Calculated properties

| Crystal | Symmetry | Case | Functional | Nearest-neighbor Se-Dy distance (charge state 0) [Å] | Magnitude of the Se displacement from its lattice site for defect charge 0 [Å] | Nearest-neighbor Se-Dy distance (charge state -1) [Å] | Magnitude of the Se displacement from its lattice site for defect charge -1 [Å] | Nearest-neighbor Se-Dy distance (charge state -2) [Å] | Magnitude of the Se displacement from its lattice site for defect charge -2 [Å] |
|---|---|---|---|---|---|---|---|---|---|
| cubic Dy2O3 | Ia-3 | substitutional selenium on the oxygen site (Se_{O}) | DD-RSH-CAM | 2.56 | 0.55 | 2.55 | 0.54 | 2.56 | 0.53 |